Simulation summary

We ran PBEsol on trigonal ordered Sc0.25Ga0.25Al0.5N in P3m1, no. 156 (-1% uniaxial strain along [0001]) and found that its strain energy Es is 0.915 meV atom⁻¹ and its axial stress under uniaxial loading (tensile positive) is -2.312 GPa.

We ran PBEsol on monoclinic ZnTeO4 in P2/c, no. 13 (+3.6% biaxial strain in the (010) plane) and found that its strain energy Es is 22.02 meV atom⁻¹ and its mean in-plane stress (negative in compression) is 8.447 GPa.

When titanium nitride (TiN) (+1.2% shear strain between [001] and [110]) is calculated with GFN1-xTB (tight binding), the strain energy Es is 0.421 meV atom⁻¹ and the τ_shear is 1.219 GPa.

When tiemannite (mercury selenide) (+2% biaxial strain in the (110) plane) is calculated with BEEF-vdW, the strain energy Es is 4.430 meV atom⁻¹ and the mean in-plane stress (negative in compression) is 1.132 GPa.

We ran MACE-MPA-0 (machine-learned potential) on AuCd-type MoIr (-1% uniaxial strain along [001]) and found that its strain energy Es is 2.348 meV atom⁻¹ and its axial stress under uniaxial loading (tensile positive) is -5.093 GPa.

We ran r2SCAN+D3(BJ) on ScI3 in R-3 (+3% biaxial strain in the (0001) plane) and found that its strain energy Es is 8.352 meV atom⁻¹ and its mean in-plane stress (negative in compression) is 1.100 GPa.

When 1T-hafnium diselenide (+1.5% shear strain between [1-100] and [0001]) is calculated with optB86b-vdW, the strain energy Es is 0.207 meV atom⁻¹ and the τ_shear is 0.172 GPa.

When MgTe in Fm-3m (+4.5% biaxial strain in the (111) plane, other dimensions held) is calculated with LAK, the strain energy Es is 36.95 meV atom⁻¹ and the mean in-plane stress (negative in compression) is 4.363 GPa.

We ran PBEsol on Zn2PBr in I-42d (-1% uniaxial strain along [001]) and found that its strain energy Es is 0.308 meV atom⁻¹ and its axial stress under uniaxial loading (tensile positive) is -0.426 GPa.

We ran PET-OMAD-S (machine-learned potential) on Sr2GeSe4 in Ama2 (-1.5% biaxial strain in the (001) plane) and found that its strain energy Es is 1.829 meV atom⁻¹ and its mean in-plane stress (negative in compression) is -0.704 GPa.

When tetragonal MgGa2GeN4 in I-42m, no. 121 (-0.5% uniaxial strain along [001]) is calculated with r²SCAN, the strain energy Es is 0.119 meV atom⁻¹ and the axial stress under uniaxial loading (tensile positive) is -0.656 GPa.

When tetragonal Mg2ZnO3 in I4/mmm, no. 139 (+1.6% uniaxial strain along [001], other dimensions held) is calculated with AM05, the strain energy Es is 1.991 meV atom⁻¹ and the axial stress under uniaxial loading (tensile positive) is 3.961 GPa.

We ran PET-MAD-S 1.6 (machine-learned potential) on tetragonal ordered AlAs0.5Sb0.5 in I-42d, no. 122 (+1.2% biaxial strain in the (001) plane) and found that its strain energy Es is 2.005 meV atom⁻¹ and its mean in-plane stress (negative in compression) is 1.019 GPa.

We ran r²SCAN on monoclinic SrBiBS4 in C2/m, no. 12 (+2.4% biaxial strain in the (100) plane) and found that its strain energy Es is 5.595 meV atom⁻¹ and its mean in-plane stress (negative in compression) is 1.463 GPa.

When tetragonal Cu2HgSnTe4 in I-42m, no. 121 (+0.75% biaxial strain in the (001) plane) is calculated with r²SCAN, the strain energy Es is 0.572 meV atom⁻¹ and the mean in-plane stress (negative in compression) is 0.404 GPa.

We ran r²SCAN on monoclinic LuScAu2O6 in P2/m, no. 10 (+4.5% biaxial strain in the (100) plane) and found that its strain energy Es is 56.22 meV atom⁻¹ and its mean in-plane stress (negative in compression) is 13.87 GPa.

When orthorhombic ordered Sc0.5In0.25Al0.25N in Cmmm, no. 65 (-1% biaxial strain in the (100) plane) is calculated with SevenNet-0 (machine-learned potential), the strain energy Es is 2.968 meV atom⁻¹ and the mean in-plane stress (negative in compression) is -4.370 GPa.

We ran PBEsol on tetragonal ordered In0.25Ga0.25Al0.5N in I-42m, no. 121 (-1.2% biaxial strain in the (001) plane) and found that its strain energy Es is 2.641 meV atom⁻¹ and its mean in-plane stress (negative in compression) is -2.848 GPa.

We ran PET-MAD-S 1.6 (machine-learned potential) on In2NAs in P3m1 (-3% biaxial strain in the (10-10) plane) and found that its strain energy Es is 18.32 meV atom⁻¹ and its mean in-plane stress (negative in compression) is -4.598 GPa.

When anticotunnite lithium oxide (+2.4% biaxial strain in the (001) plane) is calculated with r²SCAN, the strain energy Es is 4.964 meV atom⁻¹ and the mean in-plane stress (negative in compression) is 4.178 GPa.

We ran r²SCAN on rhombohedral CaZn3SeTe3 in R3m, no. 160 (+0.8% biaxial strain in the (0001) plane) and found that its strain energy Es is 1.015 meV atom⁻¹ and its mean in-plane stress (negative in compression) is 0.659 GPa.

When ruthenium (Ru) (+1.5% uniaxial strain along [11-20]) is calculated with GFN1-xTB (tight binding), the strain energy Es is 3.772 meV atom⁻¹ and the axial stress under uniaxial loading (tensile positive) is 5.172 GPa.

When AuGeTe4 in C2/m (+2.4% biaxial strain in the (010) plane) is calculated with PBEsol (remark: doubtful), the strain energy Es is 8.065 meV atom⁻¹.

When wurtzite AlN in P63mc (-1.6% biaxial strain in the (11-20) plane) is calculated with vdW-DF2, the strain energy Es is 7.053 meV atom⁻¹ and the mean in-plane stress (negative in compression) is -6.384 GPa.